DFT results

Formula & Space group & Functional & Remark & Enthalpy of formation [eV/atom] \\
\hline
Sr$_3$CaS$_2$Cl$_4$ & No. 6 & rVV10 & - & -2.53 \\
KLiHgF$_6$ & No. 149 & HSE06 & doubtful: it includes the strain energy of another functional's geometry & -1.69 \\
Ga$_3$Al$_5$Sb$_8$ & No. 160 & PBEsol & - & -0.12 \\
HfZrSe$_3$Te & No. 12 & r2SCAN-L & doubtful: it includes the strain energy of another functional's geometry & -1.35 \\